First-principles data

crystal  space group  system  method  result
Mg6Mo2O9  P-31m  -  r²SCAN+U  G 116 GPa; Young's modulus E 279 GPa
orthorhombic Ag2GeO3  #36  (100) facet  r2SCAN  ionization potential 5.9 eV
Y3AlN4  Pmc21  -  r2SCAN  magnetic moment per atom 0.0 μB/atom
hexagonal Zr3O  #180  (11-20) facet  PBEsol  surface energy γ 1.8 J/m2